PBEsol predicts that Gd-doped monoclinic HfO2 (P21/c) with Gd on 6.25% of cation sites and charge-compensating vacancies on 1.56% of O sites (coherent with the (001) plane of the polar phase at +2% biaxial strain, in its own most stable orientation, one SQS supercell (Hf30Gd2O63)) (remark: not checked against measurements) has an energy relative to the polar Pca21 film of -78.8 meV per formula unit.